a Ge vacancy near the interface of SiO2 on Si0.75Ge0.25(001) strained to Si, 2.1 Å into the Si0.75Ge0.25 from interface 1, at a site bonded to 1 Ge + 3 Si / DFT-HSE06 (remark: one site in one model; the defect moves or rebonds away from this site; its rebonding leaves an atom further out short of a bond) / shortest distance across the vacancy, Si-Si (charge state +1) 2.41 Å / largest Hirshfeld spin of one atom, on Si (charge state +1) 0.41 μB